Calculated properties

Compound & Space group & Theory & Result \\
\hline
Cd1 Ni1 Sc4 & F-43m & r2SCAN & calculated band gap 0.00 eV \\
La2 Mg1 O6 Sn1 & P21/c & r2SCAN+rVV10 & electrons' distance to the next band at their edge 0.56 eV; holes' least distance to the next band, among the states near their edge 0.09 eV; hole mass in the lightest direction 1.48 mₑ; hole mass in the heaviest direction 2.64 mₑ; distance from the holes' edge to the other spin's 0.00 eV; holes' distance to the next band at their edge 0.23 eV \\
Au2 F8 Pb1 & I422 & r2SCAN & density 6.76 g/cm³; energy above competing phases -64 meV/atom; cohesive energy 3.14 eV/atom \\
As2 Ga1 Ni8 & Immm & r2SCAN+rVV10 & volume 11.5 Å³/atom \\